First-principles data

With r2SCAN + Landauer transport, we obtain for a Σ5 (001) coincidence-site-lattice twist boundary decorated with tantalum in body-centred cubic molybdenum (dopant on Mo site, 2.01 dopant atoms/nm²) (remark: this method missed its lab check on pure metals' clean boundaries; may not be converged) a ΔRA relative to the clean boundary of 0.060 fΩ m², a specific resistance of 1.17 fΩ m², a mean probability of electron backscattering at the interface of 59.2 % and a Landauer conductance divided by cross-sectional area of 0.5047 ×10¹⁵ S/m².

Calculations on the C-decorated (10$\bar{1}$2)[1$\bar{2}$10] symmetric tilt grain boundary in hcp Ru (interstitial segregant, 2.92 atoms/nm² of boundary) with LAK + Landauer transport (remark: the same calculation in r2SCAN missed its lab check on pure metals' clean boundaries; may not be converged) yield a ΔRA relative to the clean boundary of -0.002 fΩ m², a specific resistance of 0.549 fΩ m², a mean probability of electron backscattering at the interface of 48.9 % and a Landauer conductance divided by cross-sectional area of 0.8914 ×10¹⁵ S/m².